DFT results

Formula & Space group & Case & Theory & Remark & Result \\
\hline
intergranular diffusion of Mn along the Σ5 (210)[001] symmetrical tilt boundary in fcc Ir & - & - & r2SCAN meta-GGA & this method missed its lab check & energy difference between substitutional Mn and the most stable state of Mn there 0.00 eV; substitutional manganese–iridium vacancy pair energy relative to the most stable manganese state there 1.11 eV; relative energy of the Mn interstitial or interstitialcy, referenced to the most stable Mn state there 1.41 eV \\
clean AlN(0001)-2×2 with Al adatoms & - & reaction N2H4(g) → NH2* + NH2* (dissociative adsorption; NH2 goes to the Al adatom and NH2 to the Al rest atom) at an adatom and the nearest rest atom (bare Al and bare Al), 1.00 nm² cell & rev-vdW-DF2//r2SCAN+rVV10 & r2SCAN+rVV10 missed its lab check on barriers & energy of the transition state above the separated reactants -1.27 eV; reverse reaction barrier 3.43 eV \\
zinc-blende BAs & - & Ge dopant on a B site, most stable geometry for each charge state & HSE06 hybrid DFT & a charge isn't stable at this strain; not checked against measurements & formation energy relative to the unstrained crystal at -1.5% hydrostatic volume strain, defect charge 0 215 meV; formation energy relative to the unstrained crystal at +1.5% hydrostatic volume strain, defect charge 0 -209 meV; change in defect formation energy at -2% biaxial strain in the (001) plane for charge state 0 382 meV; change in defect formation energy at +2% biaxial strain in the (001) plane for charge state 0 -508 meV; formation energy change ΔE_form of the defect in charge state 0 (uniaxial stress ∥ [110], -1% strain) 93 meV; formation energy change ΔE_form of the defect in charge state 0 (uniaxial stress ∥ [110], +1% strain) -134 meV \\
hydroxylated hexagonal La2O3(0001), with 10.0 OH per nm² & - & Cl atom (in AlCl; bonded to Al) of the adsorbed product of the step O-H* + O-AlMeCl* → (O)2AlCl* + CH4 (earlier: AlMe2Cl monomer binds at O-H and loses Me as CH4), coverage 0.83 per nm² & HSE06 ΔSCF on r2SCAN+rVV10 geometries & not checked against measurements; one of several forms of this termination; the surface is metastable, as it has a lower form; the product may have lower forms; a little less sure, as it converged slowly & Cl 2p3/2 BE shift from gas-phase Al(CH3)2Cl Cl bonded to Al -2.77 eV \\
initially bare α-Al2O3(0001), then modified (added HF: 0.7 per nm²) & - & recoil ejection of F from the surface, outermost F coordinated to 1 Al of the surface, kicked straight out along the normal, lateral cell area 1.37 nm², 0 K & r2SCAN meta-GGA & not checked against measurements & rigid dissociation energy for loss of neutral F (no atoms relaxed) 7.31 eV \\
interstitial O near the a-Al₂O₃/a-InGa₃Zn₂O₈ interface & - & 2.9 Å from interface 2 in a-Al₂O₃, bonded to 2 O for q = +2 and to 3 Al for q = -2 & r2SCAN meta-GGA & one site in one model; a metastable level in HSE06; the same calculation in HSE06 missed its lab check & Fermi level above the amorphous InGa₃Zn₂O₈ VBM at which charge states -1 and -2 have equal formation energy 1.48 eV \\
TiO₂(101) (anatase, clean surface) & - & C atom (bonded to 3 H and O) of intact adsorbed SiMe3(OMe), adsorption density 0.86 nm⁻² & PBEsol ΔSCF on r2SCAN+rVV10 geometries & not checked against measurements & C 1s BE shift, ref. C bonded to 3 H and O in gaseous SiMe3(OMe) -0.23 eV \\
Ti₃SiC₂ & P6₃/mmc & Nb interstitial & PBEsol on r2SCAN geometries & not checked against measurements; a lower, disordered structure isn't counted; it pushes an atom of Ti off its site & Nb defect formation energy (reference: elemental bulk Nb) 2.54 eV \\
gas-phase ligand-exchange reaction ScCl₃ + BBr₃ → ScBrCl₂ + BBr₂Cl & - & - & ωB97X-D3(BJ) & - & R_Sc–Cl (reacting bond in reactant 1) 2.27 Å; Mayer bond order in reactant 1 of the Sc–Cl bond involved in the reaction 1.09; q(Sc) (Hirshfeld, reactant 1) 0.70 e; length of the boron–bromine bond that reacts in the second reactant 1.89 Å; Mayer bond order of the reacting B-Br bond in the second reactant 1.38; boron partial charge in reactant 2 (Hirshfeld scheme) 0.09 e \\
3C-SiC & F4̄3m & Au dopant on a Si site, 3C polytype, charge +1, spin 1, about C1 symmetry, nucleus: C with 4 Si at 1.88 to 1.89 Å, 6.38 Å from the atom with the most spin & r2SCAN on HSE06 geometries & the ground state is unsure & site spin magnetisation (Voronoi-cell integration) 0.031 electrons \\
amorphous InGaO_x (In/Ga = 3/1) & - & Ga atom (bonded to 5 O; 2.55 Å from the defect) at interstitial H (charge -1; as a hydroxyl; nearest metals In at 2.4 Å, Ga at 2.6 Å, In at 2.6 Å, In at 2.7 Å and In at 2.8 Å) & LAK on r2SCAN geometries & such values missed their lab check; a learned potential made the glass; it may ionize in a larger cell; metals trap two of the electrons, and in HSE06 such forms are almost never as stable as charge +1 & ⁷¹Ga NMR quadrupolar coupling parameter C_Q 12.8 MHz \\
SiO₂ film on the Si(001) substrate & - & O atom (bonded to 2 Si at 1.61 to 1.63 Å with an angle of 147°; 3.1 Å from the defect's centre; 1.0 Å into the Si from the interface) at a Si dangling bond (backed by three Si, a model of the Pb1 centre) with B in place of the Si (charge 0; 1.1 Å into the Si from the interface) in a stack & r2SCAN ΔSCF on HSE06 geometries & atoms' shifts narrowly missed their lab check; one small model of the interface; includes this model's interface dipole & ΔEB(O 1s) referenced to the average line position inside the a-SiO₂ layer without the defect -1.64 eV \\
MgO & Fm-3m & interstitial O, net spin 1 μB at charge -1 and 0 μB at charge -2 & HISS & one charge is never the lowest (negative U); such values missed their lab check & E_abs for electron photoemission to the conduction band from q = -2 (vertical) 5.13 eV; vertical photoluminescence energy for hole capture at charge -2 2.68 eV \\
HfSiO₄ & I4₁/amd & complex formed by a Si-on-Hf antisite defect and an Y dopant on a Hf site, charge -2, C1 symmetry, atom: the defect's Si, with 3 O as neighbours & PBEsol at r2SCAN's lattice & - & highest single-atom vibrational wavenumber with all other atoms frozen 434 cm^-1 \\
sinoite (Si₂N₂O) & - & complex formed by a B dopant on a Si site and a P dopant on a Si site, charge +1, spin 1/2, about C1 symmetry, nucleus: N with 1 B at 1.66 Å and 2 Si at 1.81 to 1.82 Å, with the most spin & r2SCAN on HSE06 geometries & not fully relaxed; in a test radical the isotropic part was over 25% off the all-electron value & isotropic hyperfine parameter A_iso of ¹⁴N 49.7 MHz; ¹⁴N anisotropic hyperfine constant b (A∥ = a + 2b) 35.3 MHz \\
Mo & Im3̄m & ordered alloy with Cr substituting for 1 of 16 Mo atoms, neutral Mo₁₅Cr supercell, space group Pm-3m & r2SCAN meta-GGA & good to about 1 Å³ & misfit volume per Cr solute atom with respect to the pure host -3.8 Å^3 \\
α-quartz GeO₂ & - & complex formed by a N dopant on an O site and an Y dopant on a Ge site, charge 0, spin 1, about C1 symmetry, nucleus: O with 2 Ge at 1.74 Å, 3.03 Å from the atom with the most spin & HSE06 hybrid DFT & - & smallest-magnitude principal value of the ¹⁷O hyperfine tensor -3.01 MHz; oxygen-17 hyperfine interaction tensor eigenvalue with the middle absolute value -3.09 MHz; ¹⁷O HFC principal value Aii (greatest in magnitude) -6.26 MHz; core-polarization contribution to the ¹⁷O isotropic hyperfine coupling constant 0.57 MHz \\
reaction Ru(acac)3* + O* → Ru(CH3C(O)CHC(CH2)O)(acac)2* + OH* on Ru(10-15) precovered with 5.9 O per nm² & - & 1.69 nm² cell, acac: acetylacetonate & harmonic transition-state theory on RPBE//rev-vdW-DF2 & the layer rearranges into a higher form than its reference, and a lower one may exist; the search may have missed a lower arrangement of the layer; may be too fast, as any rise to the separated fragments isn't counted & log10 of the forward rate coefficient in s⁻¹ per surface site at 200 °C, for unit coverages of the reactants 1.5; log10 of the forward rate coefficient in s⁻¹ per surface site at 300 °C, for unit coverages of the reactants 3.4; log10 of the forward rate coefficient in s⁻¹ per surface site at 400 °C, for unit coverages of the reactants 4.8 \\
parallel bilayer of GaSe-type AlSe on ZrS2 midway between AbC AbbA and AbC BccB stacking & - & stacking order: bottom → top, anions: uppercase, in-plane lattices: strained to match & optB86b-vdW & not checked against measurements; sensitive to the choice of valence shells & energy relative to AbC AbbA stacking 21.13 meV per unit cell; interlayer distance between facing atomic planes 3.207 Å \\
amorphous In-Ga-Zn oxide (In:Ga:Zn = 3:1:2) & - & O atom (of a hydroxyl; neighbours Ga at 1.90 Å (which has 4 O), Zn at 2.20 Å (4 O), In at 2.34 Å (6 O); H at 0.979 Å; 0.98 Å from the defect) at two interstitial H from a split H2 (charge 0; as one H on metal and a hydroxyl; the metals nearest to either H are Zn at 1.6 Å, Zn at 1.9 Å, Ga at 2.3 Å, Zn at 2.5 Å and In at 2.7 Å) & LAK on r2SCAN geometries & such values missed their lab check; a learned potential made the glass; includes a lasting rearrangement of the glass & C_Q (e²qQ/h) of ¹⁷O -6.06 MHz; ηQ 0.30 \\
MoO(HCl)(NH2)Cl3 adsorbed on Mo/N-terminated β-Mo2N(001) & - & - & rev-vdW-DF2 & some starts fell apart, so it may be short-lived & total net Bader charge summed over the adsorbate atoms -1.99 e; change in work function due to adsorption of one adsorbate per 1.08 nm² -0.40 eV \\
ZrHfO₄ & Pc & W dopant on a Hf site, polar orthorhombic phase, Hf and Zr in alternate (001) planes, charge -2, spin 1, about C1 symmetry, nucleus: O with 2 Zr at 1.99 to 2.10 Å and 1 W at 2.07 Å, 2.07 Å from the atom with the most spin & r2SCAN on HSE06 geometries & this charge is never the stable one; the sign means little, as η is near 1 & oxygen-17 quadrupole coupling constant (QCC) -1.87 MHz \\
polar orthorhombic HfO₂ & Pca2₁ & complex formed by a C dopant on an O site and a Mg dopant on a Hf site, charge +1, spin 1/2, on the O site with 3 Hf at a mean 2.10 Å, about C1 symmetry, nucleus: O with 1 C at 1.39 Å, 1 Mg at 2.13 Å and 2 Hf at 2.29 to 2.64 Å, 1.39 Å from the atom with the most spin & HSE06 hybrid DFT & the electron may be partly the host's own & atomic p spin population ρp (PAW sphere) 0.082 electrons \\
Mo atom inserted into amorphous Y₂O₃ & - & cell average, taking the minimum-energy configuration from each cell & PBEsol on r2SCAN geometries & not checked against measurements; a learned potential made the glass & E(6+/5+) - E_VBM 1.23 eV \\